At the DD-PBE0 on HSE06 geometries level, a N_i center in wurtzite gallium nitride (space group P6_3mc, no. 186) (charge 0, spin 1/2, about Cs symmetry, nucleus: Ga with 4 N at 1.92 to 1.95 Å, 4.56 Å from the atom with the most spin, mean of 2 alike) (remark: the isotropic part lacks core polarization) shows a ⁶⁹Ga isotropic hyperfine coupling of 8.85 MHz and a Ga-69 dipolar hyperfine constant A_dip (A∥ = A_iso + 2A_dip) of 1.13 MHz.